## (100)-oriented W3O12S surface [P2_1/c, no. 14]
DD-RSH-CAM, as a correction to r2SCAN+rVV10 results
DD-RSH-CAM ionization potential: 11.58 eV
electron affinity χ calculated with DD-RSH-CAM: 8.07 eV